C9H12N4O2S (space group C2/m)
functional: r2SCAN+rVV10
mean electron mass: 4.80 electron masses

In3AsP2 (space group Cc)
functional: r2SCAN+rVV10
mean electron mass: 0.06 electron masses

Cl4LiMnRb (space group P21/m)
functional: r2SCAN+U+rVV10
mean electron mass: 5.90 electron masses

Mn2O9Sr3Ta (space group P-3m1)
functional: r2SCAN+U
mean electron mass: 0.99 electron masses

Ga4S7Sn (space group Pc)
functional: r²SCAN
mean electron mass: 0.42 electron masses

C8H10N8O4Zn2 (space group C2/c)
functional: r2SCAN+rVV10
mean electron mass: 5.80 electron masses

Ag2Cl6KLa (space group R3)
functional: r2SCAN+rVV10
mean electron mass: 0.61 electron masses

CrFeRb2Se4 (space group Fddd)
functional: r2SCAN+rVV10
mean electron mass: 2.40 electron masses

Ba3CdO9Sb2 (space group P-3m1)
functional: r²SCAN
mean electron mass: 0.22 electron masses

CaLa2O6Rh (space group P21/c)
functional: r²SCAN
mean electron mass: 19.00 electron masses

Cl6CsMnNa (space group P312)
functional: r2SCAN+U+rVV10
mean electron mass: 9.60 electron masses

chalcopyrite CuGaS2 (space group I-42d)
functional: r²SCAN
mean electron mass: 0.19 electron masses
experiment: electron mass 0.13 m_e (phase-shift-difference)

monoclinic BiO3Sr
functional: r²SCAN
mean electron mass: 0.39 electron masses

Co2F3O (space group Cmcm)
functional: r2SCAN+U
mean electron mass: 11.00 electron masses

KMg4Sb3 (space group P4/mmm)
functional: r2SCAN+rVV10
mean electron mass: 0.41 electron masses

Br3CdHg (space group C2/m)
functional: r2SCAN+rVV10
mean electron mass: 1.80 electron masses

FeTaO4 (iron(III) tantalate) (space group C2/m)
functional: r2SCAN+U
mean electron mass: 9.30 electron masses

Ba4O12Ru3Ti (space group R-3m)
functional: r²SCAN
mean electron mass: 6.60 electron masses

KScH2As2O8 (space group C2/c)
functional: r²SCAN
mean electron mass: 0.60 electron masses

NaIn(SeO4)2 (space group C2/m)
functional: r²SCAN
mean electron mass: 0.52 electron masses

Se3TlYZn (space group Cmcm)
functional: r2SCAN+rVV10
mean electron mass: 0.68 electron masses

C10H22Br2N4O2 (space group P-1)
functional: r2SCAN+rVV10
mean electron mass: 5.40 electron masses

CaMn2O14P4 (space group P1)
functional: r2SCAN+U
mean electron mass: 11.00 electron masses

CsTl2MgCl5 (space group Immm)
functional: r2SCAN+rVV10
mean electron mass: 0.97 electron masses